First-principles data

- Nb2FeNiSi2 in I-42d: r²SCAN magnetic moment 0.00 μB per atom
- TiNb4Sn2Si in I4/mcm: r²SCAN magnetic moment 0.00 μB per atom
- RbBaBiF6 in P-6: r²SCAN magnetic moment 0.00 μB per atom
- Cs2CuSbBr6 in R3m: r2SCAN+rVV10 magnetic moment 0.00 μB per atom
- ordered Ba0.5Sr0.5Mg2Sb2 in P-3m1: HSE magnetic moment 0.00 μB per atom
- UPt3 in I4/mmm: r²SCAN magnetic moment 0.44 μB per atom
- Hf2Al in I4/mcm: r²SCAN magnetic moment 0.00 μB per atom
- CaPdSb in F-43m: r²SCAN magnetic moment 0.00 μB per atom
- TlVO2(TeO3) in Pna21: r²SCAN magnetic moment 0.00 μB per atom
- LuCu2Si2 in I4/mmm: GGA-PBE magnetic moment 0.00 μB per atom
- AcIr4B4 in I4/m: r²SCAN magnetic moment 0.00 μB per atom
- NdThP3Se in P21/m: r²SCAN (remark: 4f moments left out) magnetic moment 0.00 μB per atom
- ZnS2O6F2 in R-3: r²SCAN magnetic moment 0.00 μB per atom
- SrNpN2 in R-3m: r²SCAN magnetic moment 0.75 μB per atom
- α-strontium carbodiimide: r2SCAN+rVV10 magnetic moment 0.00 μB per atom
- Fe8Hg2Al3B8 in Immm: r²SCAN (remark: the magnetic order is undecided) magnetic moment 0.55 μB per atom